Compound & Space group & Case & Functional & Remark & Result \\
\hline
wurtzite-type Al₀.₆₇Sc₀.₃₃N with boron substituted on 8.33% of the cation sites & - & stress-free, one quasi-random Al28Sc16B4N48 cell, single domain & DFT-HSE06 & the same calculation in r2SCAN+rVV10 missed its lab check & piezoelectric constant d33 20.6 pm/V; piezoelectric constant d31 -7.3 pm/V; piezoelectric constant d15 -2.4 pm/V; piezoelectric constant d33,f of a clamped film (along c) 11.23 pm/V \\
2×1-reconstructed (100) face of silicon with one hydrogen atom chemisorbed on every dimer atom & - & band of the Si-H stretch of SiH bonded to three Si (3 modes per cell) at the reacting site before the step Si-H* + Hf(NEtMe)4 → Si-Hf(NEtMe)3* + HNEtMe, 1.2 nm² cell & DFT-PBEsol & - & harmonic wavenumber (intensity-weighted mean) 2096 cm-1 \\
gallium zinc oxide (amorphous, 1 Ga per 5 Zn) & - & O atom (bonded to 4 Zn; 2.85 Å from the defect) at interstitial H (charge +1; as a hydroxyl; nearest metals Ga at 2.3 Å, Zn at 2.6 Å, Ga at 2.7 Å, Zn at 2.9 Å and Zn at 3.1 Å) & DFT-r2SCAN & such values missed their lab check; a learned potential made the glass; the sign means little, as η is near 1 & quadrupole coupling C_Q of ¹⁷O 1.82 MHz; field-gradient asymmetry η 0.96 \\
amorphous InGaZnO4 of low density (4.75 g/cm³) & - & O atom (bonded to 3 In; 3.11 Å from the defect) at interstitial H (charge -1; as H on metal; nearest metals Ga at 1.6 Å, Zn at 2.1 Å, Ga at 3.2 Å, Zn at 3.4 Å and In at 3.7 Å) & HSE06 on r2SCAN geometries & such values missed their lab check; a learned potential made the glass; usually not the lowest form at this charge & quadrupole coupling C_Q of ¹⁷O 5.42 MHz \\
amorphous SiOₓ with x = 1.75 (modelled as Si40O70) & - & reaction Si-O + HF → Si-F + H-O of one molecule with one Si-O bond, mean over 3 typical bonds & r2SCAN on r2SCAN+rVV10 geometries & the same calculation in r2SCAN+rVV10 missed its lab check on reaction energies; the glass is a bond-switching model; at some sites the attacked bond doesn't fully break & reaction energy (from the free gas and the empty glass, negative if favourable) 0.63 eV \\
4H-SiC & - & Al substitutional on C (Al_{C}), on the 2b site with 4 Si neighbours at a mean 1.88 Å, in the growth that favours it most, with chemical potentials relative to the elements of 0 eV for Al and -0.59 eV for C & r2SCAN with HSE06 band edges & an unsure finite-size correction; not checked against measurements & formation energy with Fermi level at valence band top (charge +4) 3.85 eV \\
rutile TiO2 & P42/mnm & Na on Ti's site & DFT-HSE06 & the host's gap is unsure & transition level above valence band (+1/-3) 0.78 eV; transition level below conduction band (+1/-3) 2.63 eV \\
pristine (111) face of Cu₂O & - & ordered monolayer of the carboxylic acid C7H5F9O2 (R-COOH → RCOO* + H*, R = 1H,1H,2H,2H-perfluorohexyl, H* on a surface anion), 1.61 molecules per nm², 1 per cell & rev-vdW-DF2 & not checked against measurements; a non-stoichiometric surface may be more stable; includes a rearrangement of the surface & reaction energy per molecule (from the uncoated surface and the gas, negative if favourable) -2.08 eV; reaction energy per area (from the uncoated surface and the gas, negative if favourable) -3.3 eV/nm² \\
reaction of HF(aq) with the low-k SiOCH model cluster Si(CH₃)₂F-OSiH₃ that cleaves the Si–O bond & - & 3 further explicit waters, etchant at 1 mol/L, associative path & ωB97M-V/SMD//B3LYP-D4 & this method missed its lab check & Gibbs energy barrier at 25 °C (largest rise from the reactants or any minimum reached first) 68.8 kJ/mol; log10 of the Eyring rate per bond in s⁻¹ (25 °C, 1 mol/L of etchant) 0.7; log10 of the second-order Eyring rate constant per bond in L mol⁻¹ s⁻¹ (25 °C, dilute limit) 0.7 \\
e + H₂CS → S + CH₂+ + 2e (dissociative ionization, gas phase) & - & - & ωB97M-V//ωB97X-D3(BJ) & not checked against measurements & thermochemical threshold energy at 0 K 15.94 eV \\
Al(hfac)Cl adsorbed on Al-terminated θ-CuAl2(001) & - & hfac: hexafluoroacetylacetonate & rev-vdW-DF2 & - & shortest bond from adsorbate Al to surface Al 2.63 Å; shortest bond from adsorbate O to surface Al 1.90 Å; shortest bond from adsorbate C to surface Al 2.23 Å; Al-Cl bond length within the adsorbate 2.11 Å; longest Al-O bond length within the adsorbate 1.87 Å; longest O-C bond length within the adsorbate 1.47 Å \\
threefold-coordinated (sp²) amorphous BN & - & one Xe atom, at one cell's lowest site, centred 2.82 Å from the nearest atom of the undisturbed glass, closest contact Xe to N 3.09 Å, at rest & r2SCAN+rVV10 & the glass is a bond-switching model & Bader charge of Xe 0.05 e; largest displacement of an atom of the glass 0.28 Å; strain energy of the glass 0.20 eV \\
thermally driven atomic layer deposition of RhSi on RhSi(011) (MnP prototype, b < a < c, Si termination) with a three-pulse Rh(CH₂CHCH₂)₃–SiH₄–H₂ cycle & - & doses: 10 Pa for 2 s then 100 Pa for 10 s then 100 Pa for 10 s, with 5 s purges & a mean-field microkinetic model on rev-vdW-DF2 (worse than guessing on published processes) & this model missed its lab check; depends on steps whose barriers are unknown; growth from the precursor alone may be false; the precursor already loosens a ligand as it lands; the model has no sink for the precursor's carbon, so any that stays limits growth; self-limited growth & net Rh growth per cycle (100 °C) 2.0 atoms/nm²; net Si growth per cycle (100 °C) 2.7 atoms/nm²; net Rh growth per cycle (200 °C) 3.3 atoms/nm²; net Si growth per cycle (200 °C) 4.4 atoms/nm²; net Rh growth per cycle (300 °C) 3.3 atoms/nm²; net Si growth per cycle (300 °C) 4.4 atoms/nm² \\
unsupported (011) nanosheet comprising 3 cationic layers of orthorhombic Pbcn-Hf₀.₅Zr₀.₅O₂ & - & indexed on a 4.9 × 5.7 × 5.2 Å cell, Hf and Zr in alternate planes, bare & r2SCAN+rVV10 & not checked against measurements; it may have no barrier to the lower form; only metastable & polar displacement of the cations relative to the anions in the film's middle (in-plane magnitude) 0.101 Å; polar displacement of the cations relative to the anions in the film's middle (out-of-plane magnitude) 0.009 Å \\
amorphous indium gallium zinc oxide with an atomic ratio of In:Ga:Zn = 1:3:6 & - & Zn atom (bonded to 3 O; to 4 O without the defect; 1.60 Å from the defect) at an O vacancy (charge 0; the missing O was bonded to 4 Zn; nearest metals Zn at 1.6 Å, Zn at 1.7 Å, Zn at 1.8 Å, Zn at 1.9 Å and Zn at 2.7 Å) & LAK on r2SCAN geometries & such values missed their lab check; a learned potential made the glass & quadrupole coupling C_Q of ⁶⁷Zn 15.9 MHz \\
Sc₃OsC₄ & #71 & r2SCAN structure, axes a < b < c & LAK + Boltzmann transport with a constant mean free path & not checked against measurements & transverse orbital magnetoresistance Δρ/ρ (averaged over three axes, with field times mean free path at 100 T nm) 0.55 %; transverse orbital magnetoresistance Δρ/ρ (averaged over three axes, with field times mean free path at 1000 T nm) 31 %; longitudinal orbital magnetoresistance Δρ/ρ (averaged over three axes, with field times mean free path at 100 T nm) 0.11 %; longitudinal orbital magnetoresistance Δρ/ρ (averaged over three axes, with field times mean free path at 1000 T nm) 4.4 % \\